- C12H8N2Se4 in No. 2: r2SCAN+D3(BJ) calculated density 2.573 g/cm3, avg. NN distance rNN 1.293 Å, unit cell dimension a 3.919 Å, b-axis length 8.265 Å, c-axis length 10.28 Å, avg. 1NN shell distance (Se site) 1.645 Å
- CoNi5Al2 in No. 139: r2SCAN calculated density 7.626 g/cm3, avg. NN distance rNN 2.491 Å, unit cell dimension a 5.044 Å, c-axis length 6.957 Å, average nearest-neighbor distance at the 12-coordinate Co site 2.501 Å
- HfIr7 in No. 225: r2SCAN calculated density 21.40 g/cm3, avg. NN distance rNN 2.755 Å, unit cell dimension a 7.791 Å, average nearest-neighbor distance at the 12-coordinate Hf site 2.755 Å
- KNaNb2S6 in Pmm2: PBEsol calculated density 3.239 g/cm3, avg. NN distance rNN 2.444 Å, unit cell dimension a 4.607 Å, b-axis length 6.890 Å, c-axis length 7.111 Å, average nearest-neighbor distance at the 2-coordinate S site 2.470 Å
- Na2BeSnP2 in No. 156: PBEsol calculated density 3.107 g/cm3, avg. NN distance rNN 2.567 Å, unit cell dimension a 3.744 Å, c-axis length 10.38 Å, average nearest-neighbor distance at the 3-coordinate Sn site 2.552 Å
- LiGa2PSe2 in I-4m2: r2SCAN calculated density 4.196 g/cm3, avg. NN distance rNN 2.410 Å, unit cell dimension a 3.893 Å, c-axis length 17.51 Å, average nearest-neighbor distance at the 4-coordinate Li site 2.510 Å
- BaMoSe3 in Pm-3m: r2SCAN calculated density 6.101 g/cm3, avg. NN distance rNN 2.728 Å, unit cell dimension a 5.039 Å, average nearest-neighbor distance at the 2-coordinate Se site 2.520 Å
- Y2AlInN4 in No. 65: HSE06 calculated density 6.072 g/cm3, avg. NN distance rNN 2.184 Å, unit cell dimension a 6.648 Å, b-axis length 9.261 Å, c-axis length 3.337 Å, average nearest-neighbor distance at the 6-coordinate Al site 2.265 Å
- MgHg4SeTe4 in No. 160: r2SCAN calculated density 6.918 g/cm3, avg. NN distance rNN 2.783 Å, unit cell dimension a 4.589 Å, c-axis length 55.91 Å, average nearest-neighbor distance at the 4-coordinate Hg site 2.810 Å
- Al4Ti3O12 in No. 148: HSE06 calculated density 4.180 g/cm3, avg. NN distance rNN 1.864 Å, unit cell dimension a 4.837 Å, c-axis length 26.09 Å, avg. 1NN shell distance (Al site) 2.077 Å
- B5AlN4P2 in R3: r2SCAN calculated density 3.076 g/cm3, avg. NN distance rNN 1.623 Å, unit cell dimension a 4.948 Å, c-axis length 15.20 Å, average nearest-neighbor distance at the 4-coordinate B site 1.769 Å
- C2H10N2OTe3W in No. 14: HSE06+D3 calculated density 3.902 g/cm3, avg. NN distance rNN 1.364 Å, unit cell dimension a 9.033 Å, b-axis length 11.37 Å, c-axis length 13.78 Å, angle β between the conventional lattice vectors a and c 129.2 degrees
- MgS in No. 186: PBEsol calculated density 2.078 g/cm3, avg. NN distance rNN 2.444 Å, unit cell dimension a 4.008 Å, c-axis length 12.96 Å, average nearest-neighbor distance at the 4-coordinate Mg site 2.446 Å [experiment: MgS (Fm-3m): density = 2.7 g/cm³]
- InGa4P2Bi3 in No. 44: r2SCAN calculated density 6.483 g/cm3, avg. NN distance rNN 2.534 Å, unit cell dimension a 4.250 Å, b-axis length 21.79 Å, c-axis length 5.990 Å, average nearest-neighbor distance at the 4-coordinate Bi site 2.766 Å
- SrPbZn2Cl8 in No. 82: r2SCAN calculated density 3.863 g/cm3, avg. NN distance rNN 2.400 Å, unit cell dimension a 6.499 Å, c-axis length 14.44 Å, average nearest-neighbor distance at the 8-coordinate Pb site 3.024 Å
- K2ZrTaO6 in No. 225, under biaxial strain of +2.25% in the (001) plane: r2SCAN calculated density 5.235 g/cm3, avg. NN distance rNN 2.192 Å, minimum distance from O to its nearest neighbors 1.976 Å, largest O–ligand distance in the first coordination shell 2.156 Å, perpendicular strain ε⊥ along the (001) normal -0.808 %
- MoSn3Se8 in No. 156: rev-vdW-DF2 calculated density 6.032 g/cm3, avg. NN distance rNN 2.692 Å, unit cell dimension a 3.748 Å, c-axis length 24.53 Å, average nearest-neighbor distance at the 3-coordinate Se site 2.692 Å
- Cu2HgSiSe2Te2 in No. 40: r2SCAN calculated density 6.291 g/cm3, avg. NN distance rNN 2.467 Å, unit cell dimension a 8.248 Å, b-axis length 8.404 Å, c-axis length 11.71 Å
- ZrPtSi3 in No. 10: r2SCAN calculated density 7.385 g/cm3, avg. NN distance rNN 2.421 Å, unit cell dimension a 4.116 Å, b-axis length 3.845 Å, c-axis length 10.70 Å, angle β between the conventional lattice vectors a and c 100.2 degrees
- InPbSb in No. 8: PBEsol calculated density 8.597 g/cm3, avg. NN distance rNN 3.024 Å, unit cell dimension a 6.680 Å, b-axis length 6.068 Å, c-axis length 8.688 Å, angle β between the conventional lattice vectors a and c 103.2 degrees
- V2Pd3Pt3 in No. 69: r2SCAN calculated density 14.25 g/cm3, avg. NN distance rNN 2.740 Å, unit cell dimension a 7.741 Å, b-axis length 7.758 Å, c-axis length 7.812 Å, average nearest-neighbor distance at the 12-coordinate Pt site 2.747 Å
- Co4RuSi5 in No. 83: PBEsol calculated density 7.318 g/cm3, avg. NN distance rNN 2.368 Å, unit cell dimension a 6.266 Å, c-axis length 2.758 Å, average nearest-neighbor distance at the 14-coordinate Ru site 2.612 Å
- InSnCu2 in No. 187: r2SCAN calculated density 8.112 g/cm3, avg. NN distance rNN 2.599 Å
- Y3InS6 in No. 36: r2SCAN calculated density 4.032 g/cm3, avg. NN distance rNN 2.578 Å, unit cell dimension a 10.72 Å, b-axis length 13.38 Å, c-axis length 6.590 Å, average nearest-neighbor distance at the 7-coordinate Y site 2.823 Å
- Pt8SbP2 in C2/m: r2SCAN calculated density 16.32 g/cm3, avg. NN distance rNN 2.386 Å, unit cell dimension a 7.463 Å, b-axis length 13.56 Å, c-axis length 3.647 Å, angle β between the conventional lattice vectors a and c 105.9 degrees
- HfSn3S4Se4 in Pm: r2SCAN+rVV10 calculated density 5.472 g/cm3, avg. NN distance rNN 2.604 Å, unit cell dimension a 6.501 Å, b-axis length 3.727 Å, c-axis length 12.26 Å, angle β between the conventional lattice vectors a and c 90.42 degrees
- Li2PbSnS2Se2 in No. 111, P2 configuration, 67% heteroatomic pairs: HSE06 calculated density 4.886 g/cm3, avg. NN distance rNN 2.539 Å, unit cell dimension a 6.729 Å, c-axis length 8.434 Å
- AgAlP2SeS5 in No. 1: HSE06+D3 calculated density 3.434 g/cm3, avg. NN distance rNN 2.150 Å, unit cell dimension a 6.019 Å, b-axis length 6.084 Å, c-axis length 6.901 Å, average nearest-neighbor distance at the 6-coordinate Al site 2.471 Å
- TiRu8 in No. 139: r2SCAN calculated density 11.39 g/cm3, avg. NN distance rNN 2.638 Å, unit cell dimension a 8.110 Å, c-axis length 3.796 Å, average nearest-neighbor distance at the 12-coordinate Ti site 2.736 Å
- C10H10F6ClN2P in No. 12: HSE06+D3 calculated density 1.607 g/cm3, avg. NN distance rNN 1.251 Å, unit cell dimension a 12.87 Å, b-axis length 6.650 Å, c-axis length 8.383 Å, angle β between the conventional lattice vectors a and c 102.7 degrees
- Ti7P3 in No. 186: r2SCAN calculated density 4.667 g/cm3, avg. NN distance rNN 2.468 Å, unit cell dimension a 8.426 Å, c-axis length 4.953 Å, avg. 1NN shell distance (Ti site) 2.489 Å
- Fe4PtCo3 in No. 12: PBEsol calculated density 10.76 g/cm3, avg. NN distance rNN 2.447 Å, unit cell dimension a 7.928 Å, b-axis length 3.616 Å, c-axis length 7.197 Å, angle β between the conventional lattice vectors a and c 117.0 degrees